Computed values

## Be2Zn2Te3S (space group Cm, No. 8)
GGA-PBEsol results
energy of formation: -0.41 eV/atom

## RhCu2In (space group I-4m2, No. 119)
GGA-PBEsol results
energy of formation: -0.12 eV/atom